- reaction Zr(C2H5)CpCl2* + H* → ZrCpCl2* + C2H6* on Al-terminated D023-ZrAl3(110): optB88-vdW//rev-vdW-DF2 (remark: the same calculation in rev-vdW-DF2 missed its lab check; a bond is so stretched that an adsorbate may be little more than its pieces; the barrier may be far too high, as the path may not begin at the reactant's lowest pose; the path may not begin at the reactant's pose) E_a relative to separately adsorbed reactants 0.71 eV
- step HCOOH* + Cl* → HCOO* + HCl* on Rh(211) with a preadsorbed Cl coverage of 5.6 nm⁻², 1.07 nm² of surface per periodic cell: RPBE//rev-vdW-DF2 (remark: the saddle has no imaginary mode on a rigid slab) E_a relative to separately adsorbed reactants 0.70 eV, activation energy of the reverse reaction from the separately adsorbed products 0.09 eV, change in apparent activation energy relative to the clean surface, both measured from the gas phase 1.53 eV